Crystal, Symmetry, System, Theory, Formation energy [eV/atom]
Ag2PSe3, P312, -, r²SCAN+D4, -0.13
V5As3, Pnma, no spin, r²SCAN+rVV10, -0.53